First-principles data

2H-SiC (P63mc), -1% biaxial strain in the (10-10) plane | HSE06@PBE | calculated direct band gap: 5.030 eV [observed: unstrained SiC (3C, F-43m): smallest direct gap 6.0 eV (298 K)]
Ruddlesden-Popper strontium orthotitanate (I4/mmm) | PBE0 | calculated direct band gap: 4.413 eV